First-principles data

optB88-vdW//PBE0-D3(BJ) predicts that the gas-phase reaction NH2CH2CH2NH2 → 2 CH2NH2 (remark: not checked against measurements) has a ΔrH(298 K) of 286.7 kJ mol⁻¹.

ωB97M-V//ωB97X-D3(BJ) predicts that the gas-phase oxidative addition Cu(hfac) + H2 → CuH2(hfac) (hfac: hexafluoroacetylacetonate) (remark: this method missed its lab check on transition metals' reaction enthalpies; a species has a lower, rearranged form; a species is a high-lying triplet, not what would really form) has a ΔrH(298 K) of 278.5 kJ mol⁻¹, a reaction Gibbs free energy (T = 100 °C, p = 1 bar) of 311.1 kJ mol⁻¹, a reaction Gibbs free energy (T = 200 °C, p = 1 bar) of 320.0 kJ mol⁻¹, a reaction Gibbs free energy (T = 300 °C, p = 1 bar) of 328.8 kJ mol⁻¹ and a reaction Gibbs free energy (T = 400 °C, p = 1 bar) of 337.5 kJ mol⁻¹.

PBE0-D3(BJ)//ωB97X-D3(BJ) predicts that the gas-phase oxidative addition RhCl3 + HI → RhHCl3I (remark: the same calculation in ωB97M-V missed its lab check on transition metals' reaction enthalpies; a ground state's spin is unsure; a species has a lower, rearranged form) has a ΔrH(298 K) of -44.5 kJ mol⁻¹.

CCSD(T)//PBE0-D3(BJ) gives the gas-phase reaction Ti(OEt)4 + H2O → Ti(OH)(OEt)3 + EtOH (remark: not checked against measurements) a ΔH_rxn at 298 K of 13.9 kJ mol⁻¹.

CCSD(T)//ωB97X-D3(BJ) predicts that the gas-phase abstraction SiH2I2 + Cl → SiHI2 + HCl has a ΔrH(298 K) of -61.8 kJ mol⁻¹.

r2SCAN-D4//ωB97X-D3(BJ) predicts that the gas-phase reaction CH3CH2OH + cyclo[OSiH2OSiH2OSiH2] → CH3CH2OSiH2OSiH2OSiH2OH (second reactant: a molecular model of a siloxane ring of three Si; surface modeled: silica) (remark: not checked against measurements) has a ΔrH(298 K) of -34.3 kJ mol⁻¹.

PW6B95-D3(BJ)//ωB97X-D3(BJ) predicts that the bimolecular gas-phase abstraction step CH3 + MoO2Cl2 → CH3Cl + MoO2Cl (remark: the same calculation in ωB97M-V missed its lab check on transition metals' reaction enthalpies) has a ΔrH(298 K) of 55.0 kJ mol⁻¹.

CCSD(T)//PBE0-D3(BJ) predicts that the gas-phase reaction ZnH2 + H2O → ZnH(OH) + H2 (remark: not checked against measurements) has a ΔH_rxn at 298 K of -41.7 kJ mol⁻¹.

CCSD(T)//PBE0-D3(BJ) gives the gas-phase reaction AsH2(NMe2) → AsH + HNMe2 (remark: not checked against measurements) a ΔH_rxn at 298 K of 123.9 kJ mol⁻¹.

CCSD(T)//PBE0-D3(BJ) gives the gas-phase reaction AlH(CH3)2 → Al(CH3)2 + H (remark: not checked against measurements) a ΔrH(298 K) of 357.3 kJ mol⁻¹.

CCSD(T)//PBE0-D3(BJ) predicts that the gas-phase reaction ZnCl(NEt2) → ZnCl(NHEt) + C2H4 (remark: not checked against measurements) has a ΔH_rxn at 298 K of 84.1 kJ mol⁻¹.

ωB97M-V//ωB97X-D3(BJ) predicts that the gas-phase oxidative addition Co(CO)3 + N2H4 → Co(NH2)2(CO)3 (remark: this method missed its lab check on transition metals' reaction enthalpies) has a ΔrH(298 K) of -65.1 kJ mol⁻¹, a reaction Gibbs free energy (T = 100 °C, p = 1 bar) of -10.7 kJ mol⁻¹, a reaction Gibbs free energy (T = 200 °C, p = 1 bar) of 3.6 kJ mol⁻¹, a reaction Gibbs free energy (T = 300 °C, p = 1 bar) of 17.6 kJ mol⁻¹ and a reaction Gibbs free energy (T = 400 °C, p = 1 bar) of 31.2 kJ mol⁻¹.

PBE0-D3(BJ) gives the gas-phase reaction Sn(nPr)4 → SnH(nPr)3 + propene (remark: not checked against measurements) a ΔH_rxn at 298 K of 111.4 kJ mol⁻¹ and a ΔS(298 K, 1 bar) for the reaction of 200 J/(mol K).

ωB97M-V//ωB97X-D3(BJ) predicts that the gas-phase insertion SiH3N(CH3)2 + SiF2 → CH3N(CH3)SiH2SiHF2 has a ΔrH(298 K) of -102.6 kJ mol⁻¹, a reaction Gibbs free energy (T = 100 °C, p = 1 bar) of -39.4 kJ mol⁻¹, a reaction Gibbs free energy (T = 200 °C, p = 1 bar) of -21.6 kJ mol⁻¹, a reaction Gibbs free energy (T = 300 °C, p = 1 bar) of -3.8 kJ mol⁻¹ and a reaction Gibbs free energy (T = 400 °C, p = 1 bar) of 13.9 kJ mol⁻¹.

ωB97M(2)//PBE0-D3(BJ) predicts that the gas-phase reaction Mo(acac)3 → Mo(acac)2(CH3) + CH3C(O)CHCO (acac: acetylacetonate) (remark: not checked against measurements) has a ΔrH(298 K) of 318.0 kJ mol⁻¹.

PBE0-D3(BJ)//ωB97X-D3(BJ) predicts that the gas-phase oxidative addition Rh(EtCp) + NH3 → RhH(EtCp)(NH2) (remark: the same calculation in ωB97M-V missed its lab check on transition metals' reaction enthalpies) has a ΔrH(298 K) of -126.8 kJ mol⁻¹.

CCSD(T)//PBE0-D3(BJ) gives the gas-phase reaction SiH3N(C(CH3)(NCH3))(CH3) → HMe-amd + SiH2 (HMe-amd: N,N'-dimethylacetamidine) (remark: not checked against measurements) a ΔrH(298 K) of 273.2 kJ mol⁻¹.

PBE0-D3(BJ)//ωB97X-D3(BJ) predicts that the oxidative addition reaction Ni(CO)3 + H2O → NiH(OH)(CO)3 in the gas phase (remark: the same calculation in ωB97M-V missed its lab check on transition metals' reaction enthalpies) has a ΔrH(298 K) of 143.2 kJ mol⁻¹.

CCSD(T)//ωB97X-D3(BJ) predicts that the gas-phase protolysis RhCl(CO)2 + CH3OH → Rh(CH3O)(CO)2 + HCl (remark: the same calculation in ωB97M-V missed its lab check on transition metals' reaction enthalpies) has a ΔrH(298 K) of 74.6 kJ mol⁻¹.

ωB97M-V//ωB97X-D3(BJ) gives the gas-phase reaction Hf(CH3O)3Cp + Si(OH)2(OSiH3)2 → Hf(OSi(OH)(OSiH3)2)(CH3O)2Cp + CH3OH (second reactant: a molecular model of a geminal silanol; surface modeled: silica) (remark: not checked against measurements) a ΔrH(298 K) of -38.1 kJ mol⁻¹, a reaction Gibbs free energy (T = 100 °C, p = 1 bar) of -17.7 kJ mol⁻¹, a reaction Gibbs free energy (T = 200 °C, p = 1 bar) of -12.3 kJ mol⁻¹, a reaction Gibbs free energy (T = 300 °C, p = 1 bar) of -7.0 kJ mol⁻¹ and a reaction Gibbs free energy (T = 400 °C, p = 1 bar) of -1.6 kJ mol⁻¹.

ωB97M-V//ωB97X-D3(BJ) gives the gas-phase reaction HfCl4 + Si(NH2)(OSiH3)3 → Hf(NH2)Cl3 + SiCl(OSiH3)3 (second reactant: a molecular model of an amino group on oxide; surface modeled: silicon oxynitride) (remark: not checked against measurements; the pair has a much lower bound form, so the molecule may stay on the site instead) a ΔrH(298 K) of 45.1 kJ mol⁻¹, a reaction Gibbs free energy (T = 100 °C, p = 1 bar) of 27.6 kJ mol⁻¹, a reaction Gibbs free energy (T = 200 °C, p = 1 bar) of 23.5 kJ mol⁻¹, a reaction Gibbs free energy (T = 300 °C, p = 1 bar) of 19.3 kJ mol⁻¹ and a reaction Gibbs free energy (T = 400 °C, p = 1 bar) of 15.3 kJ mol⁻¹.

ωB97M-V//PBE0-D3(BJ) gives the gas-phase reaction AlH(CH3)F → AlF + CH4 (remark: not checked against measurements) a ΔrH(298 K) of 43.5 kJ mol⁻¹.

ωB97M(2)//PBE0-D3(BJ) gives the gas-phase reaction SnMe(NMe2)3 + HF → SnMeF(NMe2)2 + HNMe2 (remark: not checked against measurements) a ΔH_rxn at 298 K of -69.5 kJ mol⁻¹.

r2SCAN-D4//PBE0-D3(BJ) gives the gas-phase reaction Ir(C2H4)2Cp → Ir(C2H4)2 + Cp (remark: not checked against measurements) a ΔrH(298 K) of 335.7 kJ mol⁻¹.